Computed values

| Crystal | Symmetry | System | Theory | Result |
|---|---|---|---|---|
| tetragonal TlAlH4 | P4/mmm | - | SevenNet-l3i5 (machine-learned potential) | energy difference ΔE with respect to the I4/mcm phase 0.070 meV per atom |
| rhombohedral Y3AlO6 | R3 | uniaxial strain ∥ [11-20]: -3.6% | PBEsol | mean atomic volume 12 Å³/atom |